First-principles data

Au2CuAlTe4 [Aem2] (at 1.5 GPa) was studied in PBEsol, where its volume equals 27.4 Å³/atom. Within PET-OMat-S (machine-learned potential), Mo3TaC2N2 [R-3m] is found to have a volume of 10.5 Å³/atom.